Br1 F2 K1 (P6₃/mmc) was studied in r2SCAN, where its formation energy equals -1.92 eV atom⁻¹. Within HSE06, LiNbO3-type ZnTiO₃ (R3c) (remark: doubtful: it includes the strain energy of another functional's geometry) is found to have a formation energy of -2.51 eV atom⁻¹. In the lab, ZnTiO3 (R-3) shows a formation enthalpy of -309.1 kcal/mol (298 K). Ag1 Au1 Ni8 (P2/m) was studied in LDA (remark: doubtful: it includes the strain energy of another functional's geometry), where its formation energy equals 0.20 eV atom⁻¹. Ba1 O6 Si1 Te1 (P6̄c2) was studied in r2SCAN+D3(BJ)-ATM, where its formation energy equals -2.33 eV atom⁻¹. Within r2SCAN, Mg2 Nb1 Pd3 (P4/mmm) is found to have a formation energy of -0.56 eV atom⁻¹. S2 Sb2 Te1 (R3m) was studied in r2SCAN+rVV10, where its formation energy equals -0.25 eV atom⁻¹. As1 Bi1 Fe4 (Imma) was studied in PET-OMat-S (machine-learned potential), where its formation energy equals 0.19 eV atom⁻¹. Within MACE-MPA-0 (machine-learned potential), Au1 Ba1 Ge2 Si1 (I4mm) is found to have a formation energy of -0.42 eV atom⁻¹. Within r2SCAN+rVV10, S4 Se6 Ti2 V3 (P3m1) is found to have a formation energy of -1.14 eV atom⁻¹. Na2O (P42/mnm) was studied in N12, where its formation energy equals -1.07 eV atom⁻¹. Measurements on Na2O (Fm-3m) find a formation enthalpy of -415.9 kJ/mol (298 K). Ac1 Cs2 La1 S2 Se2 (P2/m) was studied in r2SCAN, where its formation energy equals -2.13 eV atom⁻¹. Au3 B1 La1 (Pm3̄m) was studied in r2SCAN, where its formation energy equals -0.29 eV atom⁻¹. Within r2SCAN+SOC, Nb8 Pd1 (I4/mmm) is found to have a formation energy of -0.10 eV atom⁻¹. PbSnSTe (P21/m) was studied in PET-MAD-S 1.6 (machine-learned potential), where its formation energy equals -0.47 eV atom⁻¹. Hf4Sn2Bi5Sb (Fmm2) was studied in MACE-MPA-0 (machine-learned potential), where its formation energy equals -0.13 eV atom⁻¹. Within PET-OMat-S (machine-learned potential), Ce3 S1 Se2 Te3 Tl3 (Cm) is found to have a formation energy of -1.20 eV atom⁻¹.